Calculated properties

r2SCAN gives UPd2Al3 (P6/mmm) a density of 8.33 g/cm³.

r2SCAN gives ordered Ba0.2Sr0.5Ca0.3 (C2/m) a density of 2.50 g/cm³.

r2SCAN gives Mg8Pd2Ga (Cm) a density of 3.74 g/cm³.

r2SCAN+rVV10 predicts that C10H18O2 (P21) has a density of 1.23 g/cm³.

r2SCAN gives La2Hf2O7 (P21) a density of 7.91 g/cm³. In the lab, La2Hf2O7 (pyrochlore, Fd-3m) shows a density of 7.84 g/cm³.

r2SCAN gives TiRh3Al2 (P4/mmm) (remark: elastically unstable) a density of 8.22 g/cm³.

r2SCAN gives SrCa2Au6 (Immm) (remark: elastically unstable) a density of 10.5 g/cm³.

r2SCAN+U gives Sc4V2O9 (P-3c1) a density of 4.21 g/cm³.

r2SCAN predicts that β-Au7Ga2 has a density of 16.3 g/cm³.

r2SCAN gives Rh3Ga16 (Ccce) a density of 7.46 g/cm³.

r2SCAN+rVV10 predicts that SrBi4S7 (Cm) has a density of 6.02 g/cm³.

r2SCAN+U gives LaTi2O5 (Pmmn) a density of 4.84 g/cm³.